| crystal | space group | functional | formation energy [eV per atom] |
|---|---|---|---|
| triclinic Re$_{3}$Se$_{4}$Cl | P$\bar{1}$, No. 2 | r2SCAN+rVV10 | -0.57 |